First-principles data

At the TASK level, boron replacing carbon (site 5 of 6) in Ta3MoSi2C6 in P3m1 (1 out of 24) shows a density of states within about 0.4 eV of the Fermi level of 0.333 states/eV per atom.

At the HSE12 level, the (010) surface of MgPb2SnSe4 in C2/m (10.4 Å film) shows a calculated band gap of 0.88 eV.

At the optB88-vdW level, tungsten replacing zirconium in MgSc2Zr in P4/mmm (1 out of 8) shows a density of states within about 0.4 eV of the Fermi level of 1.126 states/eV per atom.

According to HSE06, the InGaAsSb(11-20) surface in P3m1 (8.6 Å thick film) has an electron affinity of 3.61 eV.

According to HSE06, a thin film exposing the (100) face of CsBi2F7 (thickness ≈ 7 Å, indices referred to the ordered cell, Br substituted for the outermost F) has an ionization energy of 7.90 eV.

At the r²SCAN level, SrPb3V2O8 in Amm2 shows a lattice constant a of 5.377 Å, a lattice constant b of 5.377 Å, a lattice constant c of 13.02 Å, a density of 8.286 g/cm³, a mean distance to the nearest neighbour of 2.114 Å and a mean distance from V to its 6 nearest neighbours of 1.941 Å.

At the PET-OMat-S (machine-learned potential) level, Mn2Co3Si in Cmmm shows a bulk modulus of 197 GPa.

At the PBEsol level, lutetium replacing tin in perovskite BaSnO3 (1 out of 8) (remark: doubtful) shows a net spin moment of the cell of 0.263 μB and a largest spin moment on one atom of 0.022 μB.

According to HSEsol, SnH2F2 in P21 has a calculated band gap of 4.47 eV.

At the SevenNet-l3i5 (machine-learned potential) level, Na2H4InO4Cl in P4/nmm shows a formation energy of -1.34 eV per atom.

At the HSE06 level, germanium replacing antimony in a sheet of Bi2Sb2Ga2Te9 (1 out of 4) shows a substitution energy of 0.88 eV.

At the PBEsol level, the (010) surface of YInSe3 in P21/m (14.5 Å film) shows an ionization energy of 5.45 eV.

At the PET-MAD-S 1.6 (machine-learned potential) level, Ga8N3As4Sb in P3m1 shows an elastic constant C44 of 36.52 GPa and a Poisson's ratio (Hill average) of 0.304.

According to MS0, Ta5Pd in P-1 has a density of states within about 0.4 eV of the Fermi level of 0.738 states/eV per atom.

At the HSE06 level, the Zr2CuZn6(0001) surface in P-3m1 (11.0 Å thick film) shows a work function of 4.38 eV.

At the HSEsol level, the Cs2PbCl2At2(100) surface in I4/mmm (14.1 Å thick film) shows an electron affinity of 2.62 eV.